First-principles data

Y2MgRu5Si2 [P4/mbm] | r²SCAN | average imaginary part of the interband relative permittivity (800–2500 nm) 32
Ag2CoI4 [I-42m] | r2SCAN+U+rVV10 | hull distance 10 meV/atom | crystal density 5.29 g cm⁻³ | ΔEf with SOC -0.246 eV atom⁻¹
Nb5VRu6 [Immm] | r²SCAN | reflectance at 450 nm 61 % | reflectance at 550 nm 62 % | reflectance at 633 nm 61 % | reflectance at 650 nm 61 %
Zr8NS2 [C2/m] | r²SCAN | real permittivity ε′ at 633 nm 0.72 | imaginary relative permittivity (2nk) at 633 nm 23
AuIrTe2 [R-3m] | r2SCAN+rVV10 | average Bader volume of Au 34.3 Å^3 | average Bader volume of Ir 20.2 Å^3 | average Bader volume of Te 26.4 Å^3
BaTm2NiO5 [Pnma] | r2SCAN+U | energy offset ΔE to the next same-spin valence band 0.00 eV
RbNiRhBr6 [P312] | r2SCAN+U+rVV10 | electron density-of-states effective mass 9.9 m_0 | effective conduction band density of states (300 K) 7.8e+20 per cm³ | energy offset of the next same-spin conduction band 0.00 eV | E_CBM(opposite spin) − E_CBM 0.02 eV | hole effective mass 12 m_0 | hole DOS mass mdh 12 m_0
Li4AlRhO6 [C2] | HSE06 | calculated min. direct gap 1.15 eV
Zr2IrGa [P21/m] | r²SCAN | average Bader volume of Zr 14.5 Å^3 | average Bader volume of Ir 27.0 Å^3 | average Bader volume of Ga 20.4 Å^3
C14H12Cl4Sn [C2/c] | r2SCAN+rVV10 | b-axis hole mass mh,b 1.2 m_0 | mh* (∥ c) 11 m_0
Pd3CuGa [Cmcm] | r²SCAN | average Pd Bader charge -0.31 e | average Cu Bader charge 0.24 e | average Ga Bader charge 0.68 e
SrCu4Si [Cmmm] | r²SCAN | interband imaginary permittivity ε″ at 3 eV 8.2 | interband imaginary permittivity ε″ at 5 eV 5.4